{"compound": "wurtzite ZnO", "space_group": "P63mc", "system": "Ni on Zn's site, charge +1, spin 3/2, about C3v symmetry, nucleus: Ni with 4 O at 1.86 to 1.87 Å, part of the defect and with the most spin", "method": "r2SCAN on HSE06 geometries", "net unpaired spin inside the atomic Voronoi polyhedron [electrons]": 1.977}
{"compound": "4H-carborundum", "space_group": "P6₃mc, hexagonal", "system": "Ni dopant on a Si site, 4H polytype, charge -1, spin 3/2, on the hexagonal site of Si, about C3v symmetry, nucleus: Si with 4 C at 1.88 to 1.89 Å, 6.17 Å from the atom with the most spin, mean of 3 alike", "method": "PBEsol on HSE06 geometries", "net unpaired spin inside the atomic Voronoi polyhedron [electrons]": 0.004}